* atomic F adsorbate on the Mo(110) slab, fluorine overlayer of 10.7 atoms/nm² (6 per cell), most loosely bound atom at its most stable binding site, others left adsorbed: rev-vdW-DF2 height of F above the clean surface's top atoms 1.56 Å, distance from F to the nearest Mo 2.11 Å, distance from F to the nearest other F of the layer 2.66 Å, Bader charge of F -0.67 e